First-principles data

Ba8ZnGa2 in P-1, neutral H interstitial, 33-atom cell, from the pure elements
functional: PET-MAD-S 1.6 (machine-learned potential)
E_f: -0.8 eV